DFT results

PBEsol predicts that In2Ga2N3As in Pmm2, No. 25 has a DOS near EF (about ±0.2 eV) of 0.115 states/eV per atom.

LDA predicts that Mo3B4 (molybdenum boride) in Immm, No. 71 has a DOS near EF (about ±0.2 eV) of 0.443 states/eV per atom.